Simulation summary

| compound | symmetry | case | functional | remark | energy ΔE above the bulk crystalline phase (T = 0 K) [eV atom⁻¹] | effective surface energy γ_eff at 0 K (excess energy per nominal area) [J/m^2] |
|---|---|---|---|---|---|---|
| NbP | I41md | free-standing 0.78 nm diameter [110] nanowire, 14 atoms per repeat, as Nb7P7 | RPBE on rescaled r2SCAN geometries | not checked against measurements | 0.977 | 1.87 |